B$_{5}$Ga$_{2}$N$_{6}$P (R3m) by GGA-PBEsol -> single-crystal elastic constant C33 672.7 GPa, single-crystal elastic constant C44 133.7 GPa, Poisson's ratio from the Hill-averaged bulk and shear moduli 0.247, calculated Vickers hardness (empirical relation) 22.98 GPa, longitudinal wave velocity of the polycrystalline aggregate 10.07 km/s, shear sound speed (polycrystalline) 5.833 km/s
CaHgTe$_{4}$Zn$_{2}$ (I$\bar{4}$) by r2SCAN+SOC -> volume per atom 34 Å³ per atom
Ga$_{2}$Ir$_{2}$Sc (I4/mmm) by GGA-PBEsol -> single-crystal elastic constant C33 231.2 GPa, single-crystal elastic constant C44 19.05 GPa, Poisson's ratio from the Hill-averaged bulk and shear moduli 0.407, longitudinal wave velocity of the polycrystalline aggregate 4.206 km/s, shear sound speed (polycrystalline) 1.664 km/s, θ$_{D}$ from elastic constants 219.7 K
Br$_{6}$HfMn (R$\bar{3}$) by WC (remark: doubtful) -> electron effective mass m* 1.05 m_e